Computed values

transition-state theory on HSE06-D3(BJ)//r2SCAN+rVV10 gives the reaction iPrOH → OiPr* + H* (by O-H scission, opening one of the surface's Si-N bonds; iPrOH = isopropanol) on NH2/NH-terminated amorphous Si3N4 (4.3 NH2/nm², 4.3 NH/nm²) (lateral cell area 1.16 nm², under 10 Pa of gas) (remark: r2SCAN+rVV10 missed its lab check on sticking probabilities; its edge-sharing tetrahedra may be unusually reactive; one patch of a glass that a learned potential made; the slab has a lower form) an Arrhenius activation energy of the reaction from the adsorbed state at 250 °C of 1.36 eV, a common logarithm of the forward reaction rate coefficient (per second, from the adsorbed state) at 250 °C of -1.4, a log10(k_rev/s⁻¹) at 250 °C of -1.9 and a lg(r_f / s⁻¹) per site, reverse reaction excluded, T = 250 °C of -6.0.